| formula | space group | functional | work function φ [eV] |
|---|---|---|---|
| S1 Sc6 Te2 (1 0 4̄) | P2₁/c, No. 14 | r2SCAN | 3.3 |
| Mn1 Pd6 Zn5 (0 0 1) | Cmmm, No. 65 | r2SCAN | 4.0 |